Pt (Fm-3m, #225), Re_Pt at the 60° 1/2⟨110⟩ dislocation, slip vector 1/2⟨110⟩ on (111), line sense along ⟨110⟩, one defect per 8.3 Å of dislocation length by DFT (PBEsol) => Re nearest-neighbour distance at the dislocation core 2.67 Å, net charge of Re at the dislocation core from Löwdin population analysis 0.22 e, distance from the dislocation core center to the most stable site 5.3 Å, excess Voronoi cell volume at its preferred segregation site in the solute-free core -1.1 %
wurtzite GaN (P63mc, #186), Al-vacancy pair (Al_{Ga}–v_{Ga}), N↑ − N↓ equivalent to 3 μB at q = 0 and 2 μB at q = -1 by HISS + one-dimensional multiphonon theory with HSE06 coupling (remark: the spin is unsure; from an extrapolated curve; other routes probably dominate; such values missed their lab check badly, and real capture can be far faster) => hole-capture cross section of the -1 charge state at room temperature, direct multiphonon process 1e-18 cm²